Simulation summary

- AgBi2F12 [P-1]: HSE06 calculated band gap 2.9 eV
- AgSbSeO2F6 [P21/c]: HSE06 calculated band gap 3.1 eV